Computed values

When Pb3Hf2SnO9 (lead hafnium tin oxide) (Cm) is calculated with SCAN (remark: doubtful: it includes the strain energy of another functional's geometry), the formation enthalpy is -2.41 eV atom⁻¹.

We ran mBJ on w-AlN and found that its CBM effective mass is 0.34 m₀.